Computed values

Crystal	Space group	Case	Method	Remark	Result
amorphous SiO2 with 4.1 OH/nm²	-	reaction O-H* + Si2Cl6 → O-Si(SiCl3)Cl2* + HCl at a full inhibitor layer of (dimethylamino)trimethylsilane (bound by SiMe3(NMe2) + H* → SiC3H9* + C2H7N; 2.8 per nm²), 1.45 nm² cell, gas at 10 Pa	transition-state theory on r2SCAN+rVV10	not checked against measurements; one patch of a glass that a learned potential made; the slab has a lower form; with estimated vibrations	log10 of the pre-exponential factor for the reaction from the adsorbed state in s⁻¹ at 400 °C 11.5; log10 of the forward rate constant from the adsorbed state (s⁻¹) at 400 °C -6.5
an isolated pair of neutral Ru and Ag atoms	-	lowest electronic state found, relative to the separate atoms	scalar-relativistic PBE0	not checked against measurements	pair interaction energy at an interatomic distance of 0.8 Å 565.5 eV; pair interaction energy at an interatomic distance of 0.9 Å 336.7 eV; pair interaction energy at an interatomic distance of 1 Å 207.7 eV; pair interaction energy at an interatomic distance of 1.1 Å 131.9 eV; pair interaction energy at an interatomic distance of 1.2 Å 85.29 eV; pair interaction energy at an interatomic distance of 1.3 Å 55.31 eV
fluorine substituting for oxygen in amorphous indium gallium zinc oxide (In:Ga:Zn = 1:1:4)	-	at an O site originally bonded to Zn at 1.87 Å, Zn at 1.92 Å, Zn at 1.93 Å, In at 2.24 Å	HISS	a learned potential made the glass; not checked against measurements; one site in one model	ΔE_rxn of O vacancy filling (½F2 reference, charge 0 → +1, EF = EC, negative when favored) -3.85 eV; ΔE_rxn of O vacancy filling (½F2 reference, charge +2 → +1, EF = EC, negative when favored) -5.47 eV
cubic Mo	Im-3m, No. 229	Y(Mo)	LAK + defect scattering theory	-	residual resistivity per atomic percent in the dilute limit 3.70 μΩ cm per at.%
amorphous Al2O3 with 7.2 OH per nm²	-	reaction MoCl5 → MoCl4* + Cl* at a full inhibitor layer of benzotriazole (bound by benzotriazole + OH* → C6H4N3* + H2O; 3.6 per nm²), 1.11 nm² cell	rev-vdW-DF2//r2SCAN+rVV10	not checked against measurements; a structure isn't fully relaxed; one patch of a glass that a learned potential made; the slab has a lower form; the top may be a constrained point on the way into the layer	ETS relative to the separated reactants 2.99 eV; transition-state energy difference between the inhibited and uninhibited surfaces (inhibited − uninhibited, each at its best site) 4.41 eV
beta-MoSi2	P6222, No. 180	H(Si)	HSE06 + a hydrogenic model with r2SCAN's band mass	an unsure finite-size correction; a less sure level; this method missed its lab check	charge-state transition level (-/2-) referenced to the VBM 0.00 eV; charge-state transition level (-/2-) under the CBM 0.54 eV; charge-state transition level (2-/3-) referenced to the VBM 0.02 eV; charge-state transition level (2-/3-) under the CBM 0.51 eV
HBr* + * → Br* + H* on W(110), with * a surface site	-	-	RPBE//rev-vdW-DF2	the saddle is mainly another motion than the bond's breaking	transition-state energy relative to the adsorbed reactant 0.15 eV; energy of the activated complex relative to the reactant in the gas phase 0.15 eV
otherwise clean Si(001)-2×1, calculated in a cell of four dimers	-	reaction Cl* + H* → HCl(g) (recombinative desorption) at neighbouring atoms of two dimers in one row (Si-Cl and Si-H), 1.18 nm² cell	HSE06-D3(BJ)//r2SCAN+rVV10	not checked against measurements	overall reaction energy, products separated 2.67 eV
hydrogen interstitial in a-InGaZnO4	-	168-atom sample no. 7	HSE06 (relaxed in HSE06)	a learned potential made the glass; the activation energy is too high, to judge by measurements	percolation barrier for migration, referenced to the deepest site, charge +1 1.23 eV
Ir(CH2CHCH2)3 + O → Ir(CH2CHCH2)2(CH2CHCH) + OH reaction with all species adsorbed on Ir(211)	-	-	r2SCAN+rVV10//rev-vdW-DF2	the same calculation in rev-vdW-DF2 missed its lab check	ETS − EIS, with the reactants adsorbed separately as the initial state 2.13 eV
cubic InP	F-43m, No. 216	Ge_P at the (111) CTB, a rotation twin, charge -1	r2SCAN (VASP)	-	Bader charge on Ge at the site closest to the fault plane -0.5 e; minimum Ge–In separation for the site nearest the fault plane 2.563 Å; off-center displacement of Ge at the site closest to the fault plane 0.00 Å; Q_Bader(Ge), far from the fault -0.5 e; distance from Ge to its nearest In neighbor in the bulk-like region far from the fault 2.563 Å; off-center displacement of Ge far from the fault 0.00 Å
cubic TaN	Fm-3m, No. 225	(100)-oriented surface, 15.4 Å slab, cut between atomic planes 2.20 Å apart, with Ta and N outermost on both sides, reconstructed in a cell of 4.40 × 4.40 Å, for the Ta atom 2.32 Å below the outermost atom	r²SCAN	in r2SCAN the structure is unstable, or nearly so, even before it's strained; may depend on the slab's thickness; r2SCAN probably overstates the clean faces' magnetism	Bader charge 1.67 e; minimum Ta-N distance 2.174 Å
hafnon (HfSiO4)	-	V(O), in its lowest form at each charge	HSE06	the spin is unsure; not checked against measurements	ΔE_form at ε_vol = -1.5% (hydrostatic), q = -2, EF at VBM 17 meV; ΔE_form at ε_vol = +1.5% (hydrostatic), q = -2, EF at VBM -45 meV; ΔE_form (-2% biaxial strain, (001) plane, q = -2, EF at VBM) -155 meV; ΔE_form (+2% biaxial strain, (001) plane, q = -2, EF at VBM) 2 meV; E_form(ε = -1%) − E_form(ε = 0), uniaxial σ ∥ [100], q = -2, EF = EV, lowest-energy orientation -46 meV; E_form(ε = +1%) − E_form(ε = 0), uniaxial σ ∥ [100], q = -2, EF = EV, lowest-energy orientation 1 meV
OSG (SiCOH) with one methyl group per Si atom (modeled as Si22C22O33H66)	-	reaction Si-O + HCl → Si-Cl + H-O of one molecule with one Si-O bond, at one 1.64 Å bond picked for a low transition state, with the attacked Si bonded to O at 1.62, O at 1.64, O at 1.65 and C at 1.84 Å, and the leaving O to 2 Si at an angle of 127° to the bond	PBE0-D3(BJ) on r2SCAN+rVV10 geometries	barely checked against measurements; the glass is a bond-switching model; probably about 0.2 eV too low, to judge by coupled cluster on molecules	ΔE‡ (relative to the separated gas molecule and glass) 0.81 eV; barrier to reaction from the molecule's energetically most favourable state beside the bond 1.30 eV
wurtzite AlN with Gd on 16.7% of the cation sites	-	(0001) film at -2% biaxial strain, one quasi-random Al40Gd8N48 cell	PBEsol	the same calculation in r2SCAN+rVV10 missed its lab check	ion-clamped dielectric constant perpendicular to c 5.28; ion-clamped dielectric constant parallel to c 5.45
a-Ga-Zn-O (cation ratio Ga:Zn = 2:1)	-	O atom (bonded to 3 Ga; 3.28 Å from the defect) at an O vacancy holding one H (charge -1; as H on metal; the missing O was bonded to 3 Ga; nearest metals Ga at 1.9 Å, Ga at 1.9 Å, Ga at 2.3 Å, Zn at 3.2 Å and Ga at 3.3 Å)	HSE06 on r2SCAN geometries	such values missed their lab check; a learned potential made the glass; metals trap two of the electrons, and in HSE06 such forms are almost never as stable as charge +1	C_Q(¹⁷O) 4.50 MHz
gas-phase dissociation SiCpH3⁻ → SiH3 + Cp⁻	-	-	ωB97M-V//ωB97X-D3(BJ)	not checked against measurements; the ion is at best metastable	fragmentation energy at 0 K 0.61 eV
Al(CH3CH(CH2)CH3)2I/γ-TiAl(110) (Al-terminated)	-	-	rev-vdW-DF2	this method missed its lab check on binding energies; some starts fell apart, so it may be short-lived	adsorption Gibbs free energy ΔG_ads(T, p) at T = 200 °C and p = 10 Pa, harmonic approximation -0.05 eV; adsorption Gibbs free energy ΔG_ads(T, p) at T = 300 °C and p = 10 Pa, harmonic approximation 0.25 eV; adsorption Gibbs free energy ΔG_ads(T, p) at T = 400 °C and p = 10 Pa, harmonic approximation 0.55 eV
vacuum-separated ZrO2 (100) slab containing 8 cation planes and constructed from the tetragonal structure (space group P42/nmc)	-	indexed on a 3.6 × 3.6 × 5.2 Å cell, with 3 × (O replaced by NH) on each face per 37 Å² cell	r2SCAN on r2SCAN+rVV10 geometries	not checked against measurements; it may have no barrier to the lower form; sensitive to the arrangement of H; only metastable	size of the vacuum-level shift from one face to the other 0.09 eV
clean Ru(0001) surface	-	bis(cyclopentadienyl)ruthenium adsorbed on a full inhibitor layer of bis(dimethylamino)dimethylsilane (bound by SiMe2(NMe2)2 → SiC6H17N2* + ½ H2; 1.9 per nm²), less one molecule per cell,, 1.57 nm² cell	r2SCAN+rVV10	it binds more strongly between the inhibitors	minimum H(molecule)–Ru(surface) distance 2.75 Å; vertical distance of the precursor's Ru above the undisturbed layer's highest heavy atom -0.2 Å; net Bader charge of the adsorbed molecule -0.10 e
ZrSi2	Cmcm	off-center O on Si's site, the 4c Si site whose nearest neighbor is Si at 2.39 Å	r²SCAN	not checked against measurements	E_f − E_f,min for O sites, Zr-rich limit bounded by zero native defect formation energy 0.00 eV; E_f − E_f,min for O sites, Si-rich limit bounded by zero native defect formation energy 1.01 eV; formation energy relative to the most stable O site, at the midpoint of the chemical potential range 0.00 eV
HfO2	Pca21	interstitial Ta	r2SCAN with HSE06 band edges	a lower state may be missing; spin-orbit coupling matters here, and is left out; less sure for a partly filled d or f shell; an unsure finite-size correction; the host's gap may be too narrow	charge-state transition level (5+/4+) referenced to the VBM 2.67 eV; charge-state transition level (5+/4+) under the CBM 3.42 eV; charge-state transition level (4+/3+) referenced to the VBM 3.13 eV; charge-state transition level (4+/3+) under the CBM 2.95 eV
the gas-phase dissociative electron attachment e⁻ + MoCl(PMe3) → Mo(PMe3) + Cl⁻	-	-	r2SCAN-D4//ωB97X-D3(BJ)	not checked against measurements; a ground state's spin is unsure	thermodynamic energy threshold E_thr at 0 K 1.45 eV
CaZn2Si2	I4/mmm	r2SCAN structure	LAK + Boltzmann transport with a constant relaxation time	the same calculation in r2SCAN missed its lab check on Hall coefficients for a constant mean free path; a component's sign depends on the scattering that is assumed	295 K ordinary Hall coeff. (low field, B along a, − for electrons, + for holes) 7.42 ×10⁻¹⁰ m³/C; low-field ordinary RH (295 K, H ∥ c) 1.86 ×10⁻¹⁰ m³/C; orientationally averaged weak-field ordinary Hall coefficient at 295 K 5.57 ×10⁻¹⁰ m³/C